DFT results

CdZnTe2 (space group R3m, no. 160), V_Cd^{×}, 28-atom supercell, elemental reference states by DFT (r2SCAN) → formation energy 2.63 eV
calcium hydride bromide (CaHBr) (space group P4/nmm, no. 129), 2D form, 2-layer by r²SCAN+D3(BJ) → cleavage energy Ecl 0.30 J m-2